Computed values

r2SCAN, of the electrons alone, at long wavelengths gives ScAlF6 (R-3) a birefringence Δn of 0.003 and a refr. index of 1.436.